Computed values

formula	theory	remark	log10(k∞,max/s⁻¹) at 200 °C	log10(k∞,max/s⁻¹) at 300 °C	log10(k∞,max/s⁻¹) at 400 °C
gas-phase reaction TiF(NMe2)3 → Ti(NMe2)3 + F	a collision-limit estimate on ωB97M-V//PBE0-D3(BJ)	not checked against measurements	-49.4	-37.8	-29.6